With r2SCAN ΔSCF on HSE06 geometries, we obtain for a Si atom (bonded to 1 H at 1.51 Å, 3 O at 1.66 to 1.76 Å and 1 N at 1.92 Å; bonded to the added H; 2.0 Å into the amorphous SiO2 from the interface at the Si face (0001) of 4H-SiC) at interstitial H (charge -1; 3.1 Å into the amorphous SiO2 from the interface at the Si face (0001) of 4H-SiC) in a stack of SiO₂/4H-SiC structure (polar faces) after nitridation (remark: atoms' shifts narrowly missed their lab check; one small model of the interface; the frozen core made Si's shifts 12% too large in test molecules; includes this model's interface dipole) a core-level Si 2p binding-energy shift (relative to the mean line inside the 4H-SiC without the defect) of 0.48 eV.

Calculations on a Si atom (bonded to 4 Si at 2.35 to 2.54 Å; 4.2 Å from the defect's centre; 6.6 Å into the Si from the other interface) at interstitial H (charge -1; 8.9 Å into the Si from the interface) in a stack of SiO2 on Si(001) with r2SCAN ΔSCF on HSE06 geometries (remark: atoms' shifts narrowly missed their lab check; one small model of the interface; the frozen core made Si's shifts 12% too large in test molecules) yield a core-level Si 2p binding-energy shift (relative to the same atom without the defect) of -0.75 eV.